DFT (PBEsol) run on CdHgBe2S4 [P3m1] (remark: without LO-TO splitting) finished: ω_max(Γ) = 614 1/cm
rev-vdW-DF2 run on Pb3Mg2S4Se [Imm2], +3% (001) biaxial strain, out-of-plane dimension fixed finished: directional harmonic mean hole mass ⟨1/m_h*⟩⁻¹ = 0.420 m_e
vdW-DF-C09 run on CsKCdSe2 [P-4m2] finished: E_f = -0.76 eV/atom
DFT (PBEsol) run on RuRb4S4 [P-43m] finished: atomic volume = 31.3 Å^3/atom
DFT (r2SCAN) run on Cu2TlSe2 [I4/mmm], on the lattice of Cu2TlTe2 finished: D(E) averaged from about 0.2 eV below to about 0.2 eV above E_F = 0.518 states/eV per atom
MACE-MPA-0 (machine-learned potential) run on VMg7 [Fm-3m] (remark: not the ground state) finished: Voigt–Reuss–Hill shear modulus = 19.84 GPa, E_VRH = 51.27 GPa, elastic modulus C11 = 52.02 GPa, elastic modulus C12 = 35.65 GPa, elastic modulus C44 = 35.37 GPa, Poisson's ratio (Hill) = 0.292
HSEsol run on ScGaO3 [R-3] finished: calculated smallest valence-to-conduction band gap at the same k-point = 6.290 eV
MACE-MPA-0 (machine-learned potential) run on In4P3As [Cm], biaxial ε_∥ = +1%, (001) plane finished: atomic volume = 27.6 Å^3/atom
PBE+U run on Co9EuGe4 [I4/mcm] finished: unit-cell parameter a = 7.908 Å, c-axis length = 11.88 Å
DFT-LDA run on HgPbS2 [R3m] (remark: doubtful: it includes the strain energy of another functional's geometry) finished: E_f = -0.31 eV/atom
PET-OMat-S (machine-learned potential) run on TiHfSi4 [F222] finished: Voigt–Reuss–Hill shear modulus = 90.92 GPa, E_VRH = 222.4 GPa
PET-OMat-S (machine-learned potential) run on Ge8Si7C [Cm], -2.4% uniaxial strain along [001] finished: atomic volume = 20.1 Å^3/atom
r2SCAN+rVV10 run on ZnCa3O4 [P4/mmm] finished: atomic volume = 12.7 Å^3/atom
DFT-LDA run on CuAgS [Cmcm], biaxial ε_∥ = -2.4%, (010) plane (remark: doubtful: it relaxed to a cell whose proportions differ from the given one's by over 8%) finished: energy difference ΔE with respect to the unstrained lattice = 5.409 meV atom⁻¹, average in-plane normal stress (+ tensile, − compressive) = -2.287 GPa
DFT (PBEsol) run on Hf2Ba2P3Cl3 [P-6m2] finished: calculated bandgap energy = 0.00 eV
DFT (PBEsol) run on stumpflite (PtSb) finished: basal-plane ρλ = 10.18 10⁻¹⁶ Ω m², ρ_0 × λ (∥ c) = 11.32 10⁻¹⁶ Ω m²